## CaSnF6 (R-3, no. 148), temperature: 800
PET-MAD, by classical dynamics at 300 K results
linear CTE at 300 K (MD, universal potential): 77.0 ppm/°C

## rutile-type tantalum(IV) oxide, temperature: 1600
PET-MAD, by classical dynamics at 300 K results
linear CTE at 300 K (MD, universal potential): 3.9 ppm/°C

## Ti2AlB2 (P-6m2, no. 187), temperature: 1200
PET-MAD, by classical dynamics at 300 K results
linear CTE at 300 K (MD, universal potential): 11.5 ppm/°C

## Cs4Cu2PdS6 (C2/m, no. 12), temperature: 800
PET-MAD, by classical dynamics at 300 K results
linear CTE at 300 K (MD, universal potential): 26.0 ppm/°C

## DyMg4CuAg4 (P4mm), temperature: 800
PET-OMat, by classical dynamics at 300 K results
linear CTE at 300 K (MD, universal potential): 25.0 ppm/°C

## YCuGe (P6_3/mmc, no. 194), temperature: 1200
PET-MAD, by classical dynamics at 300 K results
linear CTE at 300 K (MD, universal potential): 10.7 ppm/°C